DFT results

compound; symmetry; system; functional; result
Zn2SnSiP4; I-4; -; PBEsol, with HSE06's band energies; "acoustic phonons' share of the holes' resistance, to the nearest 5% 15 %; momentum relaxation time of holes 70 fs; hole mobility along c, where the crystal is tetragonal, trigonal or hexagonal 220 cm²/(V s); hole mobility from full matrix elements, along the best axis 230 cm²/(V s); size of the Seebeck coefficient with 10¹⁸ holes per cm³, by that model 430 μV/K; holes' density-of-states mass on HSE06's bands 0.67 mₑ"
zinc-blende AlN; -; -; PBEsol, with HSE06's band energies; "acoustic phonons' share of the holes' resistance, to the nearest 5% 80 %; momentum relaxation time of holes 20 fs; hole mobility from full matrix elements, along the best axis 26 cm²/(V s); size of the Seebeck coefficient with 10¹⁸ holes per cm³, by that model 700 μV/K; holes' density-of-states mass on HSE06's bands 7.01 mₑ; weighted hole mobility 480 cm²/(V s)"
HfTlRbSe3; P21/m, No. 11; -; PBEsol, with HSE06's band energies; "acoustic phonons' share of the holes' resistance, to the nearest 5% 0.00 %; momentum relaxation time of holes 10 fs; hole mobility from full matrix elements, along the best axis 56 cm²/(V s); size of the Seebeck coefficient with 10¹⁸ holes per cm³, by that model 430 μV/K; holes' density-of-states mass on HSE06's bands 0.68 mₑ; weighted hole mobility, the mobility times the density-of-states mass to the power 3/2 18 cm²/(V s)"
chalcopyrite CuAlSe2; I-42d; carriers: holes; PBEsol, with HSE06's band energies; "acoustic phonons' share of the holes' resistance, to the nearest 5% 0.00 %; holes' density-of-states mass on HSE06's bands 0.78 mₑ"